Simulation summary

Within r²SCAN+rVV10, a slab model of the monoclinic Hf0.5Zr0.5O2 (010) surface (P21/c, free-standing, 6 cation layers) (Hf and Zr in alternate planes, at +3% biaxial strain, bare) (remark: not checked against measurements) is found to have a mean bond length of O bound to 2 cations (at the face with the lower vacuum level) of 2.00 Å, a mean Bader charge of O bound to 2 cations (at the face with the lower vacuum level) of -1.24 e, a mean bond length of O bound to 4 cations (at the face with the lower vacuum level) of 2.28 Å and a mean Bader charge of O bound to 4 cations (at the face with the lower vacuum level) of -1.38 e.